- tetragonal GeHf₃O₈ in P4̄m2, Va_Hf (q = 0) (site 2 of 2), cell size N_atoms = 24: PBEsol mean outward shift of the defect site's first shell of neighbours -0.071 Å, largest shift of a host atom 1.104 Å
- Hf2P2S in P-3m1, neutral S vacancy, 30-atom cell: PBE mean outward shift of the defect site's first shell of neighbours 0.173 Å, largest shift of a host atom 0.266 Å
- cubic Hf₂ReIr intermetallic in Fm3̄m, Ir_Re (q = 0), cell size N_atoms = 32: PBEsol mean outward shift of the defect site's first shell of neighbours 0.010 Å, largest shift of a host atom 0.010 Å
- cubic magnesium cadmium gallium oxide (MgCdGa₄O₈) in F4̄3m, Cd_Ga (q = 0), cell size N_atoms = 28: PBEsol mean outward shift of the defect site's first shell of neighbours 0.185 Å, largest shift of a host atom 0.236 Å
- Mn3Co2Ni7 in P2/m, neutral Ni vacancy (site 2 of 5), 24-atom cell: r2SCAN mean outward shift of the defect site's first shell of neighbours -0.011 Å, largest shift of a host atom 0.074 Å
- Ta in Im-3m, neutral Ta vacancy, 32-atom cell: PBE mean outward shift of the defect site's first shell of neighbours -0.153 Å, largest shift of a host atom 0.153 Å
- trigonal AlWRu intermetallic in P3m1, Va_Al (q = 0), cell size N_atoms = 27: r2SCAN mean outward shift of the defect site's first shell of neighbours 0.013 Å, largest shift of a host atom 0.063 Å
- rhombohedral GaAlPSb in R3m, Al_P (q = 0), cell size N_atoms = 28: PBEsol mean outward shift of the defect site's first shell of neighbours 0.068 Å, largest shift of a host atom 0.141 Å